Calculated properties

We ran r2SCAN meta-GGA on the 121Sb Mössbauer spectrum of Sr2Rh4GeSb3 [P-4m2] and found that its mean IS (vs. InSb) is 1.72 mm/s.
We ran r2SCAN with spin–orbit coupling on CsAu2SbSe4 [I222, No. 23] and found that its magnitude of the valence-band spin splitting is 56 meV, its valence-band spin-splitting coefficient α is 0.31 eV Å, its spin-splitting energy ΔE (CB) is 6 meV and its coefficient α of the linear-in-k spin splitting in the conduction band is 0.18 eV Å.